Calculated properties

formula & symmetry & case & method & remark & result \\
\hline
C & Fd-3m & in tension along [111], other stresses relaxed & DFT-r2SCAN & - & ε$_{trans}$ (⊥ load, ⊥ [1$\bar{1}$0]) at ε$_{axial}$ = +13.8% -0.5 %; ε$_{trans}$ (⊥ load, ⊥ [1$\bar{1}$0]) at ε$_{axial}$ = +15% -0.7 % \\
gas-phase reaction RuF3 + SiH4 → RuHF2 + SiH3F & - & - & transition-state theory on ωB97M(2)//PBE0-D3(BJ) & not checked against measurements; the reactants first form a complex; oxidative addition wasn't searched & log10 of the pseudo-first-order rate coefficient (s⁻¹) at 200 °C under 100 Pa of the co-reactant 6.3; log10 of the pseudo-first-order rate coefficient (s⁻¹) at 300 °C under 100 Pa of the co-reactant 5.7; log10 of the pseudo-first-order rate coefficient (s⁻¹) at 400 °C under 100 Pa of the co-reactant 5.3 \\
gas-phase dissociation GaCl2(StBu) → GaCl2 + StBu & - & - & PBE0-D3(BJ)//ωB97X-D3(BJ) & not checked against measurements & dissociation energy at 0 K 3.28 eV \\
additional iridium atom in the amorphous Ru$_{46}$W$_{28}$N$_{26}$ matrix & - & largest interstitial voids as initial sites, relaxed, arithmetic mean over sites & PBEsol on r2SCAN geometries & not checked against measurements; a learned potential made the glass & solution energy relative to bulk Ir 0.84 eV \\
Mo(110)-(2×1)-O (0.5 ML, threefold hollow sites) & - & reaction Hf(NMe2)4 → C8H23HfN4* + H* (by C-H scission, with the H going to the surface's O; Hf(NMe2)4 = tetrakis(dimethylamido)hafnium), 1.12 nm² periodic slab, gas held at 10 Pa & transition-state theory on rev-vdW-DF2//r2SCAN+rVV10 & this method missed its lab check on sticking probabilities; crowded by its periodic images; other bonds change too; the adsorbed molecule has a nearly broken bond; with estimated vibrations & log10 of the first-order rate constant for reaction of the adsorbed species, in s⁻¹, at 250 °C 0.0 \\
amorphous In-Ga-Zn-O (In:Ga:Zn = 3:1:2) & - & O atom (of a hydroxyl; neighbours Ga at 1.91 Å (which has 4 O), Zn at 1.92 Å (4 O); H at 0.988 Å; 0.99 Å from the defect) at interstitial H (charge +1; as a hydroxyl; nearest metals Zn at 2.2 Å, Ga at 2.5 Å, Ga at 2.8 Å, Zn at 2.8 Å and In at 3.0 Å), broadening of 1 eV, energy axis shifted so the ZnO peak matches experiment & r2SCAN with a full core hole & not checked against measurements; a learned potential made the glass & σ$_{peak}$ of the O K-edge absorption (single peak) 1.53 Mb \\
gaseous AlHI2 & - & 10 Pa in a N$_2$ background of 100 Pa & unimolecular rate theory on ωB97M(2)//PBE0-D3(BJ) & the same calculation in ωB97M-V missed its lab check on main-group rates & log10 of the total unimolecular decomposition rate constant in s⁻¹ at 100 °C, one-step channels -23.0; log10 of the total unimolecular decomposition rate constant in s⁻¹ at 200 °C, one-step channels -15.7; log10 of the total unimolecular decomposition rate constant in s⁻¹ at 300 °C, one-step channels -11.1; log10 of the total unimolecular decomposition rate constant in s⁻¹ at 400 °C, one-step channels -7.8; temperature for a total one-step unimolecular decomposition rate of 0.01 s⁻¹ 720 °C \\
Mn-doped Σ7 (21$\bar{3}$0)[0001] symmetric tilt grain boundary of hcp Ru & - & segregation site: most compressed Ru, boundary area per solute atom = 0.61 nm² & DFT-r2SCAN & this method missed its lab check & impurity segregation energy with respect to the substitutional position in bulk Ru (negative = attractive) -0.42 eV \\